{"formula": "Ga-Zn-O in the amorphous phase (Ga:Zn at. ratio 1:5)", "case": "O atom (bonded to 1 Ga and 2 Zn; 2.80 Å from the defect) at interstitial H (charge -1; as H on metal; nearest metals Zn at 1.7 Å, Zn at 1.8 Å, Zn at 2.6 Å, Zn at 3.3 Å and Zn at 3.3 Å)", "xc": "r²SCAN", "remark": "not checked against measurements; a learned potential made the glass; usually not the lowest form at this charge; without the cell's charged background, about 0.2 eV higher per unit of positive charge; with the core hole its sign may differ", "initial-state O 1s binding-energy shift (relative to its element's mean in the defect-free film) [eV]": -0.16, "initial-state O 1s binding-energy shift (relative to the same atom without the defect) [eV]": 0.04}
{"formula": "isolated neutral N–Ti diatomic system", "case": "lowest electronic state identified", "xc": "scalar-relativistic r2SCAN", "highest occupied orbital energy (1.4 Å apart) [eV]": -4.19}
{"formula": "zinc-blende AlAs", "sg": "F-43m", "case": "Ti on Al's site, charge +1, no free-carrier scattering, 1e20 defects/cm³, 300 K, relaxation-time approximation", "xc": "HSE06 (partly with r2SCAN force constants) + T-matrix and Boltzmann transport", "remark": "the same calculation in r2SCAN missed its lab check on dopants that give free carriers; the defect's scattering is probably a little low", "phonon frequency (below which 50% of the heat is carried) [THz]": 1.8, "phonon mean free path (below which 50% of the heat is carried) [nm]": 250}
{"formula": "bare amorphous InGaZnO4 surface", "case": "etch step *In + *OH + HBr(g) → *In-Br + H2O(g) (HBr turning OH into H2O, with its Br going to In; once the site has reacted with 1 HBr), 1.16 nm² surface cell", "xc": "RPBE//r2SCAN+rVV10", "remark": "not checked against measurements; one patch of a glass that a learned potential made; other bonds change too; the reference surface relaxed to a lower form", "reaction energy (from the separated reactants to the separated products) [eV]": -0.37, "reaction energy (from the separated reactants to the adsorbed products, before desorption) [eV]": -1.24, "desorption energy of the gaseous product [eV]": 0.87}
{"formula": "threefold-coordinated Si atom bonded to two Si and one O, close to the HfO2/Si(001) interface", "case": "0.6 Å into the Si from interface 2, the lower (001) face of Si against HfO2, total charge +1, reaction: Si-H → bare Si + H in a nearby bond", "xc": "r²SCAN", "remark": "one path at one site in one model; the same calculation in HSE06 missed its lab check", "energy of the transition state relative to the neutral passivated site alone and a hole at the valence edge of Si [eV]": 2.39, "energy of the final state relative to the neutral passivated site alone and a hole at the valence edge of Si [eV]": 1.87}
{"formula": "isolated neutral Zr–Bi diatomic system", "case": "lowest-lying state found, measured from the free-atom dissociation limit", "xc": "scalar-relativistic CCSD(T)", "remark": "not checked against measurements", "interaction energy (0.5 Å apart) [eV]": 3852.8, "interaction energy (0.6 Å apart) [eV]": 2136.6, "interaction energy (0.7 Å apart) [eV]": 1259.9, "interaction energy (0.8 Å apart) [eV]": 759.5, "interaction energy (0.9 Å apart) [eV]": 470.0, "interaction energy (1 Å apart) [eV]": 301.3}
{"formula": "dipolar dissociation (DD) channel e⁻ + AlCl(OH2) → Cl⁻ + [Al(OH2)]⁺ + e⁻ (gas phase)", "xc": "B2GP-PLYP-D3(BJ)//ωB97X-D3(BJ)", "remark": "not checked against measurements", "thermochemical threshold energy at 0 K [eV]": 6.63}
{"formula": "substitutional Os on the Mo site in freestanding 2H-MoS2 monolayer", "xc": "HSE", "remark": "a hybrid suits the metal reservoir poorly; not checked against measurements", "formation energy when neutral (from hcp Os and bcc Mo) [eV]": 3.30}